Calculated properties

formula & space group & theory & remark & bulk modulus [GPa] \\
\hline
cubic CuNiZnZr & F-43m, cubic & PBEsol & - & 150 \\
BaMgPO4F & C2/c & SevenNet-0+D3(BJ) (machine-learned potential) & - & 88 \\
triclinic BaC4Sr & P-1, triclinic & PET-OMat-S (machine-learned potential) & - & 40 \\
orthorhombic CuV5 & Cmmm, orthorhombic & PET-OMat-S (machine-learned potential) & - & 165 \\
tetragonal LaSnY2 & P4mm, tetragonal & r2SCAN & - & 49 \\
LiHfPdGa & F-43m & PET-OMAD-S+D3(BJ) (machine-learned potential) & - & 134 \\
AgCuAl6 & Fm-3m & PET-OMAD-S (machine-learned potential) & - & 96 \\
Hg5S3Te2 & I-4m2 & Stillinger-Weber (force field) & - & 54 \\
Pb6CdSTe6 & R3m & GFN1-xTB (tight binding) & - & 68 \\
monoclinic Ge2Si2TiW & C2, monoclinic & MACE-MPA-0 (machine-learned potential) & - & 175 \\
Zr3NbPd8 & C2/m & r2SCAN & - & 171 \\
tetragonal GaI4Na3 & I4/mmm, tetragonal & LDA & - & 22 \\
monoclinic GaSi3Y4 & Cm, monoclinic & HSE06 & - & 88 \\
VHfNbC3 & P-3m1 & PBEsol & - & 292 \\
monoclinic Cd5SSe2Te3Zn & Cm, monoclinic & PET-OMat-S (machine-learned potential) & - & 41 \\
tetragonal Ge2IrPtTi2 & P-4m2, tetragonal & r2SCAN & - & 171 \\
orthorhombic AlNi3Zn2 & Cmmm, orthorhombic & PET-OMat-S (machine-learned potential) & - & 152 \\
Rh2AlB2 & I4/mmm & PBEsol & - & 232 \\
orthorhombic BaMgSr2Te4 & Cmmm, orthorhombic & PBEsol & - & 37 \\
orthorhombic AsBi2Ga3 & Cmc2_1, orthorhombic & PET-OMat-S (machine-learned potential) & - & 40 \\
monoclinic ClPo & C2/m, monoclinic & rVV10 & - & 19 \\
rhombohedral CaLi2Na2P2 & R-3m, rhombohedral & PBEsol & - & 38 \\
orthorhombic aluminum niobate (AlNbO4) & Cmmm, orthorhombic & MACE-MPA-0+D3(BJ) (machine-learned potential) & - & 210 \\
tetragonal CuInNi2 & P4/mmm, tetragonal & PBEsol & - & 164 \\
TaGaF6 & Fm-3m & PBEsol & - & 19 \\
monoclinic K3La3S3Se2Te & Cm, monoclinic & MACE-MPA-0 (machine-learned potential) & - & 29 \\
TiMg2 & P6/mmm & EAM (force field) & - & 76 \\
cubic MoNiTi2 & Fm-3m, cubic & r2SCAN & - & 178 \\
BaNa2Mg & Fm-3m & PBEsol & - & 13 \\
orthorhombic C3W2Zr2 & Imm2, orthorhombic & PET-OMat-S (machine-learned potential) & - & 243 \\
orthorhombic C3Si2Ta & Imm2, orthorhombic & HSE06 & - & 222 \\
monoclinic Cu4Pt & C2/m, monoclinic & PBEsol & doubtful: it relaxed to a cell whose proportions differ from the given one's by over 8% & 191 \\